| formula | case | method | remark | EB(Ga 2p3/2) (adsorbate-free surface E_vac = 0, calibrated to one experimental line) [eV] |
|---|---|---|---|---|
| pristine GaN (10-10) facet | surface Ga atom (bonded to 3 N, and to O of the adsorbate; 0.1 Å below the adsorbate-free surface's top heavy atom) beside adsorbed atomic O, at a coverage of 1.01/nm² | r2SCAN ΔSCF on r2SCAN+rVV10 geometries | its lab check passed, but had no case like this; its calibration, in a metal, may not carry over | 1122.02 |